DFT results

r²SCAN+rVV10 predicts that an N atom (bonded to 2 C and Si, and to Cu of the surface) of intact adsorbed SiMe3(NMe2) on clean (100) surface of copper (coverage 0.99 × 10¹⁴ cm⁻²) has a d(N–C) of 1.48 Å, a d(N–Si) of 1.80 Å, a d(N–Cu_surf) of 2.27 Å and a height h above the top non-H atom of the adsorbate-free slab of 2.5 Å.